DFT results

According to G0W0 from r2SCAN, CaTiGeO₅ in C2/c has a calculated Eg,dir − Eg (G0W0, no excitonic effects) of 0.05 eV.

At the G0W0 from r2SCAN level, MgAl₂GeN₄ in I4̄2m shows a calculated Eg,dir − Eg (G0W0, no excitonic effects) of 0.00 eV.

According to G0W0 from r2SCAN, BeAl₂SiN₄ in I4̄2m has a calculated Eg,dir − Eg (G0W0, no excitonic effects) of 0.00 eV.

At the G0W0 from r2SCAN level, K₂HfO₃ in P6₃/mcm shows a calculated Eg,dir − Eg (G0W0, no excitonic effects) of 0.00 eV.